Calculated properties

We ran r2SCAN+rVV10 on B1 ThSb and found that its density of states at the Fermi energy is 0.73 per eV per atom.